Compound  System  Functional  Remark  Result
amorphous SiO2 with 4.1 OH per 100 Å² of surface  reaction O-H* + Hf(MeCp)2Me(OMe) → O-Hf(MeCp)2(OMe)* + CH4 (Hf(MeCp)2Me(OMe) = methoxo(methyl)bis(methylcyclopentadienyl)hafnium) at a full inhibitor layer of bis(dimethylamino)dimethylsilane (bound by SiMe2(NMe2)2 + H* → SiC4H12N* + C2H7N; 2.1 per nm²), 1.45 nm² surface unit cell  r²SCAN+rVV10  one patch of a glass that a learned potential made; the slab has a lower form  length of the reacting H–C bond in the transition-state structure 1.27 Å; length of the reacting Hf–O bond in the transition-state structure 3.88 Å; length of the reacting O–H bond in the transition-state structure 1.39 Å; length of the reacting Hf–C bond in the transition-state structure 2.46 Å
amorphous HfO2 with 6.7 OH per 100 Å² of surface  reaction O-H* + HfCp(OMe)3 → O-Hf(OMe)3* + CpH (HfCp(OMe)3 = (cyclopentadienyl)trimethoxohafnium) at a full inhibitor layer of bis(dimethylamino)dimethylsilane (bound by SiMe2(NMe2)2 + H* → SiC4H12N* + C2H7N; 1.7 per nm²), 1.19 nm² surface unit cell  r²SCAN+rVV10  one patch of a glass that a learned potential made  length of the reacting H–C bond in the transition-state structure 1.47 Å; length of the reacting Hf–O bond in the transition-state structure 2.19 Å; length of the reacting O–H bond in the transition-state structure 1.22 Å; shortest of 5 reacting Hf–C distances in the TS geometry 2.59 Å; transition-state Hf···C separation, maximum of 5 reacting pairs 3.92 Å
amorphous Si3N4 with 4.3 NH2 and 4.3 NH per nm²  reaction [C4H10N]H* + Ru(EtCp)2 → [C4H10N]Ru(EtCp)* + EtCpH (Ru(EtCp)2 = bis(ethylcyclopentadienyl)ruthenium) at a full inhibitor layer of butylamine (bound by BuNH2 → C4H11N*; 1.7 per nm²), 1.16 nm² cell  r²SCAN+rVV10  a spectator ligand has slipped on or left its metal; an unconfirmed saddle; one patch of a glass that a learned potential made; other bonds change too; the slab has a lower form  length of the reacting H–C bond in the transition-state structure 1.32 Å; length of the reacting Ru–N bond in the transition-state structure 1.99 Å; length of the reacting N–H bond in the transition-state structure 2.38 Å; shortest of 5 reacting Ru–C distances in the TS geometry 2.12 Å; transition-state Ru···C separation, maximum of 5 reacting pairs 2.21 Å
hydroxylated m-ZrO2(-111) with 4.5 bridging OH/nm²  reaction O-H* + Ru(tmm)(CO)3 → O-Ru(CO)3(tmm·H)* (Ru(tmm)(CO)3 = tricarbonyl(trimethylenemethane)ruthenium) at a full inhibitor layer of (dimethylamino)trimethylsilane (bound by SiMe3(NMe2) + H* → SiC3H9* + C2H7N; 3.0 per nm²), less one molecule per cell,, 1.33 nm² surface unit cell  r²SCAN+rVV10  -  length of the reacting H–C bond in the transition-state structure 1.36 Å; length of the reacting Ru–O bond in the transition-state structure 2.09 Å; length of the reacting O–H bond in the transition-state structure 1.23 Å; length of the reacting Ru–C bond in the transition-state structure 3.26 Å